First-principles data

r²SCAN with a full core hole predicts that an O atom (neighbours Ga at 1.92 Å (which has 4 O), Ga at 1.99 Å (5 O), In at 2.29 Å (5 O), In at 2.49 Å (5 O); 2.53 Å from the defect) at an O vacancy (charge +2; the missing O was bonded to 2 In and 2 Ga; nearest metals Ga at 2.1 Å, In at 2.3 Å, Ga at 2.4 Å, In at 2.7 Å and Ga at 3.3 Å) in a-InGaZnO (In:Ga:Zn = 2:3:1) (remark: such values missed their lab check; a learned potential made the glass) has a ΔE_onset (O K-edge XAS, relative to the same atom without the defect) of 0.19 eV and a shift in the center of gravity of the O K-edge absorption relative to the same atom without the defect of -0.23 eV.